Simulation summary

crystal, space group, theory, result
Fe5Si, "P4/mmm, no. 123", r²SCAN, "electrons per atom (filled shells, Fe 3d) 6.8; band centre from the Fermi level (filled shells, Fe 3d) -2.61 eV; electrons per atom (filled shells, Si 3p) 3.1; band centre from the Fermi level (filled shells, Si 3p) -4.99 eV"
Sc2SnC, "P6_3/mmc, no. 194", r²SCAN, permittivity at 633 nm (ε1) -3.5; permittivity at 633 nm (ε2) 18
IrSi4P4, "P1, no. 1", r²SCAN, "electrons per atom (filled shells, Ir 5d) 8.0; band centre from the Fermi level (filled shells, Ir 5d) -4.77 eV; electrons per atom (filled shells, Si 3p) 2.5; electrons per atom (filled shells, P 3p) 3.6; band centre from the Fermi level (filled shells, P 3p) -5.84 eV"
SrCd3O4, "Cmmm, no. 65", r²SCAN shifted to the HSE06 gap, refractive index at 589 nm (along a) 2.38; refractive index at 589 nm (along b) 2.37; refractive index at 589 nm (along c) 2.36